Calculated properties

SevenNet-0 (machine-learned potential) gives WMoCo6 [P4/mmm] a formation energy from the elements of -0.12 eV atom⁻¹.
LDA predicts that ScInO3 [Cm] (remark: doubtful: it includes the strain energy of another functional's geometry) has a formation energy from the elements of -2.83 eV atom⁻¹.